Calculated properties

crystal, symmetry, system, theory, mean atomic volume [Å³ per atom]
CrSO4, C2/c, -, PBE, 13.4
AgH4BO4, "Pba2, No. 32", -, r2SCAN+rVV10, 8.1
Fe7MoO12, C2/m, -, r2SCAN+U, 11.1
Ra2LaBiO6, "R3, No. 146", -, r2SCANh, 18.6
NaHfON, "P2/m, No. 10", -, r2SCAN+rVV10, 12.4
Cs2Ag3F6, "C2/m, No. 12", -, r2SCAN+rVV10, 18.1
Na2MnSe3, "C2/m, No. 12", -, r2SCAN+rVV10, 21.6
La2MoO4F, I4/m, no spin, PBE, 15.3